First-principles data

Calculations on InGaAs2 in R-3m with LAK yield a D(E) averaged from about 0.2 eV below to about 0.2 eV above E<sub>F</sub> of 0.516 states/eV per atom.
Calculations on Mn3Co4 in R-3m (-3% biaxial strain in the (0001) plane, other dimensions held) with DFT-LDA yield a D(E) averaged from about 0.2 eV below to about 0.2 eV above E<sub>F</sub> of 1.399 states/eV per atom, a ΔE vs. the undeformed cell of 49.15 meV per atom and a mean in-plane stress σ<sub>∥</sub> (positive = tensile) of -29.34 GPa.
With rev-vdW-DF2, we obtain for HgPdSi2 in Cmcm a D(E) averaged from about 0.2 eV below to about 0.2 eV above E<sub>F</sub> of 0.462 states/eV per atom.
Calculations on 1T-TaSe2 in P-3m1 (-1.5% biaxial strain in the (0001) plane) with rev-vdW-DF2 yield a D(E) averaged from about 0.2 eV below to about 0.2 eV above E<sub>F</sub> of 0.495 states/eV per atom, a mean Fermi velocity ⟨v<sub>F</sub>⟩ of 5.539 10⁵ m/s, a ΔE vs. the undeformed cell of 4.578 meV per atom and a mean in-plane stress σ<sub>∥</sub> (positive = tensile) of -2.309 GPa.
With DFT-LDA, we obtain for tetragonal Ni<sub>2</sub>ThP<sub>2</sub> in P4/nmm (+1.5% (100) biaxial strain) a D(E) averaged from about 0.2 eV below to about 0.2 eV above E<sub>F</sub> of 0.456 states/eV per atom.
Calculations on AlB2-type VB<sub>2</sub> with RPBE yield a D(E) averaged from about 0.2 eV below to about 0.2 eV above E<sub>F</sub> of 0.394 states/eV per atom and a mean Fermi velocity ⟨v<sub>F</sub>⟩ of 5.036 10⁵ m/s.
With r²SCAN, we obtain for orthorhombic SnNiAg<sub>2</sub> in Pmmn a D(E) averaged from about 0.2 eV below to about 0.2 eV above E<sub>F</sub> of 0.397 states/eV per atom.
Calculations on orthorhombic ScHfMg<sub>2</sub>Ca<sub>2</sub>Ge<sub>4</sub> in Amm2 (+0.8% (001) biaxial strain) with GGA-PBE yield a D(E) averaged from about 0.2 eV below to about 0.2 eV above E<sub>F</sub> of 0.348 states/eV per atom.